Calculated properties

formula	symmetry	case	method	density of states within about 0.2 eV of the Fermi energy [states/eV per atom]
Ca$_{2}$Zn$_{3}$Si	R$\bar{3}$m, No. 166	in the unit cell of Ca$_{2}$Hg$_{3}$Si	GGA-PBE	0.601